Ti3RuCN3 (space group R3m) was studied in PBEsol, where its density equals 6.421 g/cc, its mean distance to the closest neighbouring atom equals 2.050 angstrom, its length of lattice vector a equals 3.023 angstrom, its cell parameter along the c axis equals 29.28 angstrom and its average Ru-site bond length (6 nearest neighbors) equals 2.191 angstrom.